Crystal  System  Method  Remark  Result
the reaction CH3OH* → CH2OH* + H* on Ir(211) precovered with 1.6 (MeCp) per nm²  1.82 nm² cell  harmonic transition-state theory on optB88-vdW//rev-vdW-DF2  the same calculation in rev-vdW-DF2 missed its lab check on clean surfaces' barriers; any barrier to entering the layer is left out  log10 of the unblocked reaction probability per gas-surface encounter at 300 °C (no blocking by the layer) -2.2
elementary step AlCl3* → AlCl2* + Cl* on the Al termination of Al3Ti(110) at 17.9 nm⁻² Ti precoverage  1.4 nm² cell  harmonic transition-state theory on rev-vdW-DF2  this method missed its lab check on clean surfaces' barriers; the surface itself rearranges; the program warned about an electronic state; may be too fast, as any rise to the separated fragments isn't counted  log10 of the reaction probability per gas-surface collision at 300 °C 0.0
reaction Al(CH3)2Cl* → Al(CH3)2* + Cl* on Al-terminated γ-TiAl(110) precovered with 7.3 Br per nm²  1.37 nm² cell  harmonic transition-state theory on r²SCAN+rVV10//rev-vdW-DF2  the same calculation in rev-vdW-DF2 missed its lab check on clean surfaces' barriers; the layer has a lower arrangement that the search missed; the surface itself rearranges; may include a further rebuilding of the surface; any barrier to entering the layer is left out; the slab's lower magnetic state isn't used; may be too fast, as any rise to the separated fragments isn't counted  log10 of the unblocked reaction probability per gas-surface encounter at 300 °C (no blocking by the layer) -0.3
SiH4(ads) → SiH3(ads) + H(ads) on Ru(0001) at a F precoverage of 11.8 nm⁻²  1.02 nm² cell  harmonic transition-state theory on r²SCAN+rVV10//rev-vdW-DF2  the same calculation in rev-vdW-DF2 missed its lab check on clean surfaces' barriers; the barrier may be too high, as the path starts above the reactants' lowest state; the layer rearranges into a higher form than its reference, and a lower one may exist; a lower path, on which other bonds change too, may exist; the barrier may be too low, as DFT didn't follow the whole path; any barrier to entering the layer is left out  log10 of the unblocked reaction probability per gas-surface encounter at 300 °C (no blocking by the layer) 0.0
fragmentation of adsorbed MoI4 into adsorbed MoI3 and one iodine adatom on the Si-terminated (112) face of tetragonal MoSi2 with silicon predeposited at an areal density of 16.9 atoms/nm²  1.24 nm² cell  harmonic transition-state theory on r²SCAN+rVV10//rev-vdW-DF2  the same calculation in rev-vdW-DF2 missed its lab check on clean surfaces' barriers; the layer has a lower arrangement that the search missed; the surface itself rearranges; counts from the reactant's rearranged layer; may be too fast, as any rise to the separated fragments isn't counted  log10 of the reaction probability per gas-surface collision at 300 °C 0.0
reaction Ni(CH2CHCH2)(Cp)* → Ni(CH2CHCH2)* + (Cp)* on Ni/Si-terminated NiSi(111) precovered with 7.8 Ni per nm²  1.16 nm² cell  harmonic transition-state theory on RPBE//rev-vdW-DF2  only an estimate, as no saddle converged; may be too fast, as any rise to the separated fragments isn't counted  log10 of the reaction probability per gas-surface collision at 300 °C 0.0
RuCl4* → RuCl3* + Cl* over RuSi(110) in the CsCl structure type, Ru/Si-terminated, carrying 16.5 Ru/nm²  0.97 nm² cell  harmonic transition-state theory on optB88-vdW//rev-vdW-DF2  the same calculation in rev-vdW-DF2 missed its lab check on clean surfaces' barriers; the program warned about an electronic state; may be too fast, as any rise to the separated fragments isn't counted  log10 of the reaction probability per gas-surface collision at 300 °C 0.0
bond cleavage in BH3* to yield BH2* and H* on Rh(111) with an acetylacetonate adlayer of 1.9 ligands nm⁻²  1.57 nm² cell, acac: acetylacetonate  harmonic transition-state theory on r²SCAN+rVV10//rev-vdW-DF2  the same calculation in rev-vdW-DF2 missed its lab check on clean surfaces' barriers; any barrier to entering the layer is left out; the slab's lower magnetic state isn't used  log10 of the unblocked reaction probability per gas-surface encounter at 300 °C (no blocking by the layer) 0.0
reaction Al(C2H5)3* → Al(C2H5)2* + C2H5* on Al-terminated θ-CuAl2(001) precovered with 2.2 Me-amd per nm²  1.83 nm² cell, Me-amd: N,N'-dimethylacetamidinate  harmonic transition-state theory on optB88-vdW//rev-vdW-DF2  the same calculation in rev-vdW-DF2 missed its lab check on clean surfaces' barriers; the layer has a lower arrangement that the search missed; the barrier may be too high, as the path starts above the reactants' lowest state; the saddle has no imaginary mode on a rigid slab; the layer rearranges into a higher form than its reference, and a lower one may exist; may be too fast, as any rise to the separated fragments isn't counted  log10 of the unblocked reaction probability per gas-surface encounter at 300 °C (no blocking by the layer) -0.7
dissociation of adsorbed SiH2I2 into SiH2I* and I* on Si-terminated NbSi2(10-12) bearing 7.8 CH3O per nm²  1.53 nm² cell  harmonic transition-state theory on rev-vdW-DF2  this method missed its lab check on clean surfaces' barriers; the saddle has no imaginary mode on a rigid slab; the surface itself rearranges; the layer rearranges into a higher form than its reference, and a lower one may exist; any barrier to entering the layer is left out  log10 of the unblocked reaction probability per gas-surface encounter at 300 °C (no blocking by the layer) -27.7
(CH3)2NNH2(ad) → CH3N(CH2)NH2(ad) + H(ad) on Mo(110) with toluene precoverage 1.1 nm⁻²  1.75 nm² cell  harmonic transition-state theory on rev-vdW-DF2  this method missed its lab check on clean surfaces' barriers; any barrier to entering the layer is left out; may be too fast, as any rise to the separated fragments isn't counted  log10 of the unblocked reaction probability per gas-surface encounter at 300 °C (no blocking by the layer) 0.0
reaction SiH2I2* → SiHI2* + H* on Si-terminated PtSi(011) (axes b < a < c) precovered with 3.8 CH3 per nm²  1.58 nm² cell  harmonic transition-state theory on optB88-vdW//rev-vdW-DF2  the same calculation in rev-vdW-DF2 missed its lab check on clean surfaces' barriers; any barrier to entering the layer is left out  log10 of the unblocked reaction probability per gas-surface encounter at 300 °C (no blocking by the layer) -0.8
dissociation of adsorbed SiHCl3 into adsorbed SiCl3 and adsorbed H on the Si-terminated (011) surface of IrSi (b < a < c setting) precovered with 7.6 Cl per nm²  1.57 nm² cell  harmonic transition-state theory on RPBE//rev-vdW-DF2  the layer rearranges into a higher form than its reference, and a lower one may exist; may be too fast, as any rise to the separated fragments isn't counted  log10 of the unblocked reaction probability per gas-surface encounter at 300 °C (no blocking by the layer) -30.9
elementary step SiH3N(CH3)2* → SiH2N(CH3)2* + H* on the Si termination of TaSi2(10-12) at 7.9 nm⁻² Br precoverage  1.53 nm² cell  harmonic transition-state theory on optB88-vdW//rev-vdW-DF2  the same calculation in rev-vdW-DF2 missed its lab check on clean surfaces' barriers; the layer has a lower arrangement that the search missed; the surface itself rearranges; the layer rearranges into a higher form than its reference, and a lower one may exist; may include a further rebuilding of the surface; may be too fast, as any rise to the separated fragments isn't counted  log10 of the unblocked reaction probability per gas-surface encounter at 300 °C (no blocking by the layer) -14.0
elementary step RuF5* → RuF4* + F* on the Al termination of RuAl(100) at 14.9 nm⁻² H precoverage  1.07 nm² cell  harmonic transition-state theory on r²SCAN+rVV10//rev-vdW-DF2  the same calculation in rev-vdW-DF2 missed its lab check on clean surfaces' barriers; the layer rearranges into a higher form than its reference, and a lower one may exist; any barrier to entering the layer is left out; may be too fast, as any rise to the separated fragments isn't counted  log10 of the unblocked reaction probability per gas-surface encounter at 300 °C (no blocking by the layer) 0.0
the reaction AlH3(N(CH3)3)* → AlH3* + N(CH3)3* on Al-terminated Al3Ta(110) precovered with 17.9 Ta per nm²  1.4 nm² cell  harmonic transition-state theory on rev-vdW-DF2  this method missed its lab check on clean surfaces' barriers; may be too fast, as any rise to the separated fragments isn't counted; further bonds break past the saddle  log10 of the reaction probability per gas-surface collision at 300 °C 0.0
reaction AlH(CH3)2* → AlH(CH3)* + CH3* on Al/Ni-terminated NiAl(110) precovered with 2.4 dmap per nm²  1.64 nm² cell, dmap: 1-dimethylamino-2-propoxide  harmonic transition-state theory on r²SCAN+rVV10//rev-vdW-DF2  the same calculation in rev-vdW-DF2 missed its lab check on clean surfaces' barriers; the layer has a lower arrangement that the search missed; any barrier to entering the layer is left out  log10 of the unblocked reaction probability per gas-surface encounter at 300 °C (no blocking by the layer) 0.0
the reaction CoH(PF3)4* → Co(PF3)4* + H* on Co/Si-terminated CoSi(100) precovered with 3.8 I per nm²  1.56 nm² cell  harmonic transition-state theory on optB88-vdW//rev-vdW-DF2  the same calculation in rev-vdW-DF2 missed its lab check on clean surfaces' barriers; the search may have missed a lower arrangement of the layer; any barrier to entering the layer is left out; may be too fast, as any rise to the separated fragments isn't counted  log10 of the unblocked reaction probability per gas-surface encounter at 300 °C (no blocking by the layer) -3.0
reaction Ti(N(CH3)2)2Cl2* → Ti(N(CH3)2)Cl2* + N(CH3)2* on Si-terminated C54-TiSi2(111) precovered with 8.8 Cl per nm²  1.36 nm² cell  harmonic transition-state theory on RPBE//rev-vdW-DF2  the surface itself rearranges; counts from the reactant's rearranged layer; the top may be too high, as its layer is in a higher form than the reactant's; the search may have missed a lower arrangement of the layer; may include a further rebuilding of the surface; DFT didn't follow the whole path; may be too fast, as any rise to the separated fragments isn't counted  log10 of the unblocked reaction probability per gas-surface encounter at 300 °C (no blocking by the layer) -71.0
reaction SiH3Cl* → SiH3* + Cl* on Ni-terminated δ-Ni2Si(100) (axes b < a < c) precovered with 5.7 CO per nm²  1.05 nm² cell  harmonic transition-state theory on RPBE//rev-vdW-DF2  the barrier may be too high, as the path starts above the reactants' lowest state; the layer rearranges into a higher form than its reference, and a lower one may exist; no saddle was found on the path  log10 of the unblocked reaction probability per gas-surface encounter at 300 °C (no blocking by the layer) -10.6
reaction CO* → C* + O* on Si-terminated NiSi2(111) precovered with 7.8 CO per nm²  1.15 nm² cell  harmonic transition-state theory on optB88-vdW//rev-vdW-DF2  the same calculation in rev-vdW-DF2 missed its lab check on clean surfaces' barriers; the layer has a lower arrangement that the search missed; the surface itself rearranges; the layer is metastable  log10 of the unblocked reaction probability per gas-surface encounter at 300 °C (no blocking by the layer) -10.9